Calculations on BaSnO3 [P6_3/mmc] with r2SCAN yield a density of 6.69 g/cm³, an energy above competing phases of 77 meV/atom and a cohesive energy of 5.15 eV/atom. Experimentally, BaSnO3 (cubic, Pm-3m) has a density of 7.24 g/cm³ (298 K).

Calculations on rock-salt ZrN [Fm-3m] with PBEsol, for its lowest face yield a surface energy of 1.63 J/m² and a work function of 2.33 eV. Measurements on ZrN (Fm-3m) find a work function of 3.9 eV.

With r2SCAN, we obtain for SiC [P2_1/c] a formation energy of -0.23 eV per atom. In the lab, SiC (β, cubic, F-43m) shows a formation enthalpy of -65.3 kJ/mol (298 K).

Calculations on WAs2S2 [Pc] with r²SCAN+rVV10 yield a magnetic moment of 0.00 μB per atom.

Calculations on Zr4V2W3Re3 [R-3m] with r2SCAN yield a shear modulus of 86 GPa and a Young's modulus of 227 GPa.

Calculations on La2Y3TaWO12 [C2] with r2SCAN yield a magnetic moment of 0.00 μB per atom.

With r2SCAN, we obtain for a (100)-oriented NaBa12Ag6 surface [Im-3] a work function of 2.47 eV.

Calculations on a (-111)-oriented Cs6Pb5GaBr18 surface [P-1] with r²SCAN+rVV10 (remark: perhaps lowered by a distortion) yield a surface energy of 0.26 J/m².

With r2SCAN, we obtain for a (001)-oriented TcGaGe surface [Cmcm] (remark: on (001), next to Tc) a barrier to splitting adsorbed H2 in r2SCAN of 0.04 eV, a transition-state energy for splitting H2 in r2SCAN of -0.84 eV and an energy of H2's fragments side by side in r2SCAN of -0.93 eV.

With r2SCAN, we obtain for CsSiAsTe [P-43m] a formation energy of -0.54 eV per atom.

Calculations on ThFeB4 [Pbam] with r2SCAN yield a formation energy of -0.49 eV per atom.

With r²SCAN+rVV10, we obtain for AuAlS2 [R-3m] a formation energy of -0.85 eV per atom.

Calculations on MgMnO2 [I4_1/amd] with r²SCAN+U yield a calculated least direct gap of 2.84 eV.

Calculations on Cs3YIr2Te6 [C2/m] with r2SCAN yield a bulk modulus of 39 GPa.

With HSE06, we obtain for Sr2EuBiO6 [P2_1/c] a calculated band gap of 3.37 eV.

Calculations on α-PbBiVO5 with r2SCAN yield a shear modulus of 23 GPa and a Young's modulus of 60 GPa.